near-interface In_Si in a-SiO2/a-InGaZnO4 (model 2), at a depth of 5.7 Å in amorphous SiO2 from interface 1, 4-fold coordinated by O; HSE06 (remark: one site in one model; shallow levels aren't counted); equilibrium trap charge state with E_F at E_v of a-InGaZnO4 1 e; thermodynamically stable charge state for E_F at the a-InGaZnO4 CBM -1 e
Ga substituting for Hf near the a-HfO2/a-InGaZnO4 interface, at a depth of 0.6 Å in amorphous HfO2 from interface 2, 8-fold coordinated by O; HSE06 (remark: one site in one model; shallow levels aren't counted); equilibrium trap charge state with E_F at E_v of a-InGaZnO4 1 e; thermodynamically stable charge state for E_F at the a-InGaZnO4 CBM -1 e
N_O with added H near the a-Al2O3/a-InGaZnO4 interface, at a depth of 6.5 Å in amorphous InGaZnO4 from interface 1; HSE06 (remark: one site in one model; shallow levels aren't counted; the passivant doesn't stay bonded at the defect; includes a wider rearrangement of the stack; a more oxidized form may be more stable; its depth differs with its charge); equilibrium trap charge state with E_F at E_v of a-InGaZnO4 6 e; thermodynamically stable charge state for E_F at the a-InGaZnO4 CBM 0.00 e